Simulation summary

ScAgZrS4 (#74) | SCAN (remark: doubtful: it includes the strain energy of another functional's geometry) | E_form: -1.63 eV atom⁻¹
Nb2CSb (R-3m) | PBEsol | E_form: -0.47 eV atom⁻¹
Sr4MgZnSb4 (#8) | PET-MAD-S 1.6+D3(BJ) (machine-learned potential) | E_form: -1.08 eV atom⁻¹
Te2As2Se (#166), isolated sheet, 1L nanosheet | rVV10 | E_form: 0.03 eV atom⁻¹
Sr3Ni3Ga4 (#160) | vdW-DF2 (remark: doubtful: it includes the strain energy of another functional's geometry) | E_form: -0.43 eV atom⁻¹
Pd4As (P-421c) | r²SCAN+SOC (remark: doubtful: it includes the strain energy of another functional's geometry) | E_form: -0.30 eV atom⁻¹
YAl3N4 (Pm-3m) | PET-OMat-S (machine-learned potential) | E_form: -0.97 eV atom⁻¹
ZrSnSe4 (C2/m) | r²SCAN+rVV10 (remark: doubtful: it includes the strain energy of another functional's geometry) | E_form: -0.95 eV atom⁻¹
In3AlP2As2 (#35) | LDA (remark: doubtful: it includes the strain energy of another functional's geometry) | E_form: -0.28 eV atom⁻¹
IrRhCoCu (#156) | PBEsol | E_form: 0.07 eV atom⁻¹
In4AlAs3Sb2 (#160) | r2SCAN | E_form: -0.31 eV atom⁻¹
Ba4Bi2S (#12) | HSE06 | E_form: -1.36 eV atom⁻¹